Simulation summary

[PBEsol] CoFe [P4mm, #99], substitutional Mn on the Co site (Mn(Co)) (site 3 of 4), on 1 of 16 sublattice sites: lattice parameter a = 2.796 Å, lattice constant c = 11.25 Å, doped-site bond distance d_avg, averaged over the 8 nearest neighbours = 2.431 Å, change in average atomic volume = 0.135 %
[r²SCAN] Be3HgTe3S [R3m, #160]: ΔEf = -0.4 eV atom⁻¹
[r2SCAN+rVV10] Co2Pt6Ni [Fmmm, #69], (010) surface plane, 5.6-Å-thick slab: magnetic moment per atom = 0.9 Bohr magnetons per atom
[r2SCAN+D3(BJ)-ATM] ordered Mg0.2Cd0.8S0.6Te0.4 [I-4m2, #119], (100) surface plane, 4.3-Å-thick slab: calculated VBM–CBM gap = 1.9 eV
[HSE06] Cd2HgS2Te [I-4m2]: me* = 0.10 m0
[SevenNet-l3i5 (machine-learned potential)] Mg2La3Al7 [R-3m, #166], substitutional In on the Al site (In(Al)) (7-fold site), on 1 of 28 sublattice sites: energy of substitution = 0.0 eV
[PET-OMAD-S (machine-learned potential)] ordered Ba0.5Sr0.5Cd2 [F-43m, #216]: ΔEf = -0.3 eV atom⁻¹
[HSE06] BaPd4B [Pnma, #62], (001) surface plane, 6.0-Å-thick slab: work function φ = 2.7 eV
[HSE06] K2Cd2STe2 [C2/m, #12], substitutional Cl on the S site (Cl(S)), on 1 of 4 sublattice sites: energy of substitution = 0.4 eV
[PBEsol] K4ZnSb2 [R-3m, #166]: bulk modulus K = 14 GPa
[vdW-DF-cx] ScIn7N8 [C2/m], C substituting for N (site 1 of 4), 1 in 16 (remark: doubtful): total spin magnetic moment of the cell = 0.249 μ_B, maximum local spin moment = 0.067 μ_B
[HISS] Rh8Co [I4/mmm, #139], (001) surface plane, 7.5-Å-thick slab (remark: not the ground state): calculated VBM–CBM gap = 0.0 eV
[r2SCAN+rVV10] Mg3Y2Cu2 [Cmmm, #65]: average volume per atom = 22 A^3/atom
[MGGAC] Y3AlN [Pm-3m, #221]: electronic DOS in a window of about ±0.4 eV centered on the Fermi energy = 0.381 states/eV per atom
[PBEsol] Ag5Pb2O6 [P-31m, #162], substitutional Cl on the O site (Cl(O)), on 1 of 12 sublattice sites (remark: doubtful: two programs disagree under PBEsol): energy of substitution = 0.8 eV
[PBEsol] Mn2Fe10CoNi [Amm2, #38] (remark: doubtful): mean nearest-neighbour (NN) distance of cobalt for a coordination number of 12 = 2.451 Å
[PBEsol] ZrTi2Mn [P4/mmm, #123], (110) surface plane, 8.5-Å-thick slab: electronic DOS in a window of about ±0.2 eV centered on the Fermi energy = 1.248 states/eV per atom
[PBEsol] CaFeNiAs2, (100) thin film, thickness ≈ 8 Å (remark: not the ground state): work function φ = 4.2 eV
[r²SCAN] HgIn4As4Se [R3m, #160], substitutional Pb on the In site (Pb(In)) (site 2 of 4), 25% Pb doping: lattice parameter a = 4.374 Å, lattice constant c = 54.41 Å, doped-site bond distance d_avg, averaged over the 4 nearest neighbours = 2.789 Å, change in average atomic volume = 4.645 %
[r²SCAN] SrMg5 [P4/mmm, #123], substitutional Zr on the Sr site (Zr(Sr)), on 1 of 9 sublattice sites: lattice parameter a = 3.581 Å, lattice constant c = 12.19 Å, doped-site bond distance d_avg, averaged over the 12 nearest neighbours = 3.424 Å, change in average atomic volume = -2.301 %
[OFR2] Sr5InGe2 [Fmmm, #69], substitutional Pb on the In site (Pb(In)), on 1 of 4 sublattice sites (remark: doubtful: it includes the strain energy of another functional's geometry): energy of substitution = -0.8 eV
[HSE12s] AuAg4 [R-3m, #166], (10-11) surface plane, 4.9-Å-thick slab: calculated VBM–CBM gap = 0.0 eV
[PBEsol] BaLaAl2Ge2 [P-3m1, #164], neutral Al on the Ge site (Al(Ge)), calculated in a cell of 54 atoms (remark: doubtful: the cells may differ in a second way, such as a distortion that only some of them made, so their differences needn't come from the stated change): electronic DOS in a window of about ±0.4 eV centered on the Fermi energy = 0.460 states/eV per atom
[TM] Mg4PdBi [C2/c, #15], (001) surface plane, 7.9-Å-thick slab: electronic DOS in a window of about ±0.2 eV centered on the Fermi energy = 0.401 states/eV per atom
[HSE06] Ni6GeTe2 [I4mm, #107], substitutional Se on the Te site (Se(Te)) (8-fold site), on 1 of 8 sublattice sites: energy of substitution = 0.0 eV
[PBEsol] Ta2WTiC4 [I-4m2]: softest optical mode frequency at q = 0 (negative if unstable) = 130.4 cm-1
[r²SCAN] ordered Ge0.5SiSn0.5C [P1, #1], neutral Sn on the Ge site (Sn(Ge)), 24 atoms per supercell, pure elements as reference: formation enthalpy = 1.9 eV
[r2SCAN+rVV10] Be2Cd2Zn3S7 [Cm, #8], substitutional Cu on the Cd site (Cu(Cd)) (site 2 of 2), on 1 of 6 sublattice sites: calculated widest DOS gap near the Fermi level EF = 2.349 eV, calculated electronic gap between occupied and empty levels = 0.055 eV
[HSE06] Rb6K6Pd6SiC11 [P31m, #157]: calculated widest DOS gap near the Fermi level EF = 1.799 eV, calculated electronic gap between occupied and empty levels = 1.799 eV
[r²SCAN] MgYAl4 [P-3m1, #164]: ΔEf = -0.3 eV atom⁻¹
[PBEsol] TaVSi [P4/nmm, #129] (remark: without LO-TO splitting): top zone-centre optical mode = 429 cm-1
[r²SCAN] BaScZn2 [P4/mmm, #123], (110) surface plane, 7.5-Å-thick slab: electronic DOS in a window of about ±0.2 eV centered on the Fermi energy = 0.945 states/eV per atom